When diffusion of Pb along the Rh(111)–α-Al₂O₃(0001) coincidence boundary, Al₂O₃ being Al-terminated (3:1 coincidence cell, rotation angle 30°, Al₂O₃ strained by -2.2% and -2.2%) is calculated with DFT-PBEsol (remark: the same calculation in r2SCAN missed its lab check; an idealized interface; the cell's two interfaces act on each other across the thin layer), the energy of substitutional Pb relative to the lowest-energy Pb configuration there is 0.00 eV and the energy difference between the substitutional Pb–vacancy pair on Rh sites and the most stable state of Pb there is 0.39 eV.
We ran RPBE//rev-vdW-DF2 on CH2OH adsorbed on Ru(10-15) precovered with 2.2 tmm per nm² (1.35 nm² cell, tmm: trimethylenemethane) (remark: the same calculation in rev-vdW-DF2 missed its lab check on clean surfaces; the layer rearranges into a lower form than its reference; the search may have missed a lower arrangement of the layer) and found that its formation energy w.r.t. CH₄(g) + H₂O(g) + H₂(g) is 1.58 eV and its change in adsorption energy relative to the clean surface (positive = weaker binding) is 0.43 eV.
We ran LAK on r2SCAN geometries on a Zn atom (bonded to 4 O; 3.81 Å from the defect) at an O vacancy with one H 2.1 Å away (charge -1; as H on metal; the missing O was bonded to 1 Ga and 2 Zn; the metals nearest to the vacant site are Ga at 1.4 Å, Zn at 1.7 Å, Zn at 1.7 Å, Zn at 2.9 Å and Ga at 3.2 Å) in Ga-Zn-O in the amorphous phase (Ga:Zn at. ratio 1:5) (remark: such values missed their lab check; a learned potential made the glass; metals trap two of the electrons, and in HSE06 such forms are almost never as stable as charge +1) and found that its nuclear quadrupole coupling constant C_Q of ⁶⁷Zn is 21.8 MHz.
We ran RPBE on a near-interface N dangling bond with mixed back bonds (two Ga, one Al) for SiO₂ on polar-oriented Al₀.₂₅Ga₀.₇₅N (0.8 Å into the Al0.25Ga0.75N from interface 2, the N face, (000-1), of Al0.25Ga0.75N against SiO2, total charge 0, reaction: N• + H2 → N-H + H) (remark: one path at one site in one model; the top is that of the reactants' approach, before the bond breaks; not checked against measurements) and found that its TS energy referenced to the separated reactants, neutral dangling bond and gas-phase H₂ is 0.93 eV.
We ran B3LYP-D4/C-PCM on the second intermediate species formed as HF splits the gallium–arsenic bond of Ga(OH)₂(H₂O)-AsH₂ (a cluster mimicking GaAs) in aqueous solution (no further explicit waters, etchant at 1 mol/L, a path on which the metal first binds the new group; at this point: with the bond whole and a new group other than water on the metal) and found that its Ga–As(leaving group) distance is 2.481 Å, its length of the new Ga-F bond is 1.836 Å and its new bond–leaving group bond angle is 104 °.
When an H-occupied O vacancy in amorphous In-Ge oxide with In:Ge = 5:1 (site-averaged value) is calculated with HSE06 (relaxed in HSE06) + transition-state theory with r2SCAN prefactors (remark: a learned potential made the glass; not checked against measurements; in r2SCAN it would probably ionise first at some sites), the common logarithm of the jump frequency in s⁻¹ for the lowest-barrier H migration step among metal cations, charge state +1, at 100 °C is -6.4, the common logarithm of the jump frequency in s⁻¹ for the lowest-barrier H migration step among metal cations, charge state +1, at 250 °C is -1.0 and the common logarithm of the jump frequency in s⁻¹ for the lowest-barrier H migration step among metal cations, charge state +1, at 400 °C is 2.0.
When the V_Ga–Cd_Ga complex in gallium mononitride (GaN) (total magnetic moment 2 μB for q = 0 and 3 μB for q = -1, metastable configuration at q = 0) is calculated with DFT-r2SCAN (remark: the same atoms are lower as another defect; may be a broken-symmetry spin state; the spin is unsure; from an extrapolated curve; such barriers missed their lab check, and real ones can be far lower), the classical activation energy for hole capture at charge -1, from the CC diagram is 0.02 eV.
We ran rev-vdW-DF2 on one Rh atom filling a monovacancy 3.7 Å beneath the Cu(110) surface (remark: this method missed its lab check on pure metals) and found that its energy to replace one copper atom with rhodium using the elemental solids as reservoirs is -0.05 eV.
When Os on Zr's site in monoclinic ZrO2 (P21/c) (charge -3, spin 1/2, about C1 symmetry, nucleus: O with 1 Os at 1.97 Å and 2 Zr at 2.00 to 2.12 Å, 1.97 Å from the atom with the most spin) is calculated with r2SCAN on HSE06 geometries (remark: this charge is never the stable one; in a test radical the isotropic part was over 25% off the all-electron value), the ¹⁷O isotropic hyperfine coupling constant is -9.89 MHz and the ¹⁷O anisotropic hfi parameter (A∥ − a)/2 is -10.4 MHz.
When the band of the Al-O stretch of OH bonded to two Al (mixed with the antisymmetric Si-C stretch of CH3 bonded to Si; 2 modes per cell) at the reacting site before the step O-H* + O-SiMe2(NMe2)* → (O)2SiMe2* + HNMe2 (earlier: SiMe2(NMe2)2 binds at O-H and loses NMe2 as HNMe2) on hydroxylated α-Al₂O₃(0001) with a bridging OH density of 15.3 nm⁻² (1.4 nm² per periodic cell) is calculated with r2SCAN+rVV10, the average length of the bonds undergoing the stretching vibration is 1.812 Å, the k_∥ (Cartesian, interatomic, along the bond) is 11.1 eV/Å² and the weight of the assigned motion in the band is 38 %.
We ran CCSD(T)//ωB97X-D3(BJ) on the process e⁻ + Cr(C₆H₆) → Cr⁻ + C₆H₆ (DEA, gas phase) (remark: not checked against measurements) and found that its thermochemical threshold at 0 K is -0.32 eV.
When C on Si's site next to a vacancy of Si in zinc-blende SiGe (F-43m) (an ordered alloy, charge -1, Cs symmetry, local vibrational mode: the 2nd highest of 3) is calculated with DFT-r2SCAN (remark: the ground state's spin is unsure; the cell may be too small), the KE(defect C)/KE(mode) is 0.93, the fraction of the mode's kinetic energy on a Ge atom 2.10 Å from the defect's C atom is 0.03 and the angle between ⟨100⟩ and the displacement of the defect C atom is 27 °.
When tantalum substituting for nickel at the Σ9 (221)[1-10] symmetric tilt grain boundary in CsCl-type NiAl (one segregated atom for every 0.74 nm² of boundary) is calculated with DFT-PBEsol (remark: not checked against measurements), the E_seg at the most stable segregation site, relative to a substitutional site in bulk NiAl (negative if bound) is -1.29 eV.
We ran DFT-r2SCAN on an O atom (bonded to 2 In and 2 Ga; 3.06 Å from the defect) at interstitial H (charge +1; as a hydroxyl; nearest metals Ga at 2.5 Å, Ga at 2.5 Å, Zn at 2.9 Å, In at 3.0 Å and In at 3.9 Å) in amorphous mixed oxide of indium, gallium and zinc in the atomic proportions 1:2:1 (remark: not checked against measurements; a learned potential made the glass; without the cell's charged background, about 0.2 eV higher per unit of positive charge; with the core hole its sign may differ) and found that its initial-state chemical shift of the O 1s binding energy from its mean in the defect-free film is 0.19 eV and its initial-state ΔBE(O 1s) vs. the same atom without the defect is 0.08 eV.
When Cd solute in trigonal divanadium nitride (V₂N) (No. 162) (rich limits from the elemental reference phases or the onset of spontaneous vacancy formation, neglecting secondary compound phases) is calculated with RPBE on r2SCAN geometries (remark: not checked against measurements), the equilibrium interstitial diffusion activation energy Q in the V-rich limit, measured from its lowest-energy site is 4.98 eV and the equilibrium interstitial diffusion activation energy Q in the N-rich limit, measured from its lowest-energy site is 6.25 eV.
When an O atom (bonded to 1 In and 2 Ga; 1.56 Å from the defect) at interstitial H (charge +1; as a hydroxyl; nearest metals Ga at 2.3 Å, Zn at 2.4 Å, Zn at 2.4 Å, Ga at 2.7 Å and Zn at 2.7 Å) in amorphous mixed oxide of indium, gallium and zinc in the atomic proportions 1:3:2 is calculated with DFT-r2SCAN (remark: such values missed their lab check; a learned potential made the glass; the sign means little, as η is near 1), the nuclear quadrupole coupling constant C_Q of ¹⁷O is -4.44 MHz and the asymmetry parameter of the nuclear quadrupole interaction is 0.97.
When an N atom (bonded to 2 C and Zr; accepting an H bond from O; one of 4 alike) of intact adsorbed Zr(NMe2)4 on OH-terminated 4H-SiC(0001) (one OH per surface Si atom) (adsorption density 1.02 nm⁻²) is calculated with PBEsol ΔSCF on r2SCAN+rVV10 geometries (remark: not checked against measurements; an idealized termination; at best metastable, as a reacted form is lower), the N 1s binding energy shift with respect to N bound to 2 C and one Zr in gas-phase TDMAZr is -0.21 eV.
We ran r2SCAN+rVV10 on rescaled r2SCAN geometries on the N–vacancy complex in cubic metallic silver (Ag) (No. 225) (remark: not checked against measurements; a site further from the vacancy may bind it more) and found that its log10 of the vacancy-to-host-atom ratio at which half of the nitrogen is trapped at 100 °C is -2.4, its log10 of the vacancy-to-host-atom ratio at which half of the nitrogen is trapped at 400 °C is -1.8 and its log10 of the vacancy-to-host-atom ratio at which half of the nitrogen is trapped at 800 °C is -1.5.
When a Ga atom (bonded to 4 O; 3.50 Å from the defect) at an O vacancy with one H 3.5 Å away (charge -1; as H on metal; the missing O was bonded to 2 Ga and 1 Zn; the metals nearest to the vacant site are Ga at 1.3 Å, Ga at 1.8 Å, Zn at 2.1 Å, Ga at 3.2 Å and Ga at 3.5 Å) in amorphous Ga-Zn oxide (Ga:Zn = 2:1) is calculated with HSE06 on r2SCAN geometries (remark: such values missed their lab check; a learned potential made the glass; metals trap two of the electrons), the NQCC C_Q for Ga-71 is -15.4 MHz.
When the reaction NH2* + H* → NH* + H2(g) (elimination from an adsorbed fragment; the group's H leaves with the other site's H) at two bonded surface atoms (Al-NH2 and N-H) on otherwise clean AlN(10-10) (1.23 nm² cell) is calculated with rev-vdW-DF2//r2SCAN+rVV10 (remark: not checked against measurements; a structure isn't fully relaxed; other bonds change too; the path's product lies well above the lowest; the surface rearranged as it relaxed), the backward barrier from the adsorbed products is 0.82 eV.
When β-Si3N4(10-10) with 4.5 NH2 and 4.5 NH per nm², after adsorbing 4.5 HCl per nm² (1.32 nm² cell) is calculated with r2SCAN+rVV10, the mean Bader charge (added Cl held by hydrogen bonds alone) is -0.80 e.
We ran r2SCAN with half a core hole on an O atom (neighbours Ga at 1.82 Å (which has 5 O), Ga at 1.94 Å (5 O), In at 2.18 Å (6 O)) in a-InGaZnO₄ (cooling rate 270 K/ps) (lower-energy rearrangement of defect-free quenched sample 5, with a broadening of 1 eV, photon energies calibrated to the peak measured for ZnO) (remark: such values missed their lab check; a learned potential made the glass) and found that its O K-edge absorption threshold (taken at a cross-section of 0.25 Mb) is 532.32 eV, its absorption-weighted mean photon energy ⟨E⟩ at the O K edge from 528 to 548 eV is 539.10 eV, its photon energy of the 1st of 2 absorption maxima at the oxygen K edge is 535.8 eV and its E_peak (O K-edge XAS, 2nd of 2 peaks) is 540.8 eV.
We ran RPBE on r2SCAN geometries on Pd on Mo's site in Mo3Al (Pm-3n) (remark: not checked against measurements) and found that its solution energy of Pd relative to bulk Pd and bulk Mo is 0.84 eV.
When a C atom (bonded to 3 H and C; one of 6 alike) of intact adsorbed SiH2(NHtBu)2 on clean C54-TiSi₂(001) slab (adsorption density 0.64 nm⁻²) is calculated with PBEsol ΔSCF on r2SCAN+rVV10 geometries (remark: its lab check passed, but had no case like this; the thin slab distorts; the surface is metastable, as it has a lower form; at best metastable, as a reacted form is lower; the hole is probably overscreened in this small cell), the C 1s binding energy (referenced to the Fermi level, calibrated to one measured line) is 285.37 eV.